Q: What does r2SCAN+SOC give for AgAu2Zn (P4/mmm)?
A: The heat of formation is -0.2 eV/atom.